DFT results

Al2 Ca4 N1, (110)-oriented film, about 8 Å thick (on the ordered crystal's own axes), with Ba for the outermost Ca | HSE12s | electronic DOS in a window of about ±0.2 eV centered on the Fermi energy 0.361 states/eV per atom
Ag3Sn in Imm2 | PBEsol | electronic DOS in a window of about ±0.2 eV centered on the Fermi energy 0.286 states/eV per atom | average v_F 10.03 10⁵ m/s